DFT results

Compound  Space group  System  Theory  Remark  Highest phonon wavenumber at q = 0 (without LO–TO splitting) [cm-1]
WMoRhRu  Pmmm  -  MACE-MPA-0 (machine-learned potential)  without LO-TO splitting  179
GaAl4N2P3  I-4m2  -1.6% biaxial strain in the (001) plane  PET-OMat-S (machine-learned potential)  without LO-TO splitting  590
AgCuHgSiSe4  I-4  -  DFT (PBEsol)  without LO-TO splitting  391
Ta2CB  P-6m2  -  MACE-MPA-0 (machine-learned potential)  without LO-TO splitting  512
Ta4Pt  Fmmm  -  EAM (force field)  doubtful: it relaxed to a cell whose proportions differ from the given one's by over 8%; without LO-TO splitting  162
RbLiAg2Te2  P-3m1  -  MACE-MPA-0 (machine-learned potential)  without LO-TO splitting  221
Cu4Ni2Sn3Sb3  R32  -  PET-OMat-S (machine-learned potential)  without LO-TO splitting  234
VAu  Pmma  -  HSE06 hybrid DFT  without LO-TO splitting  239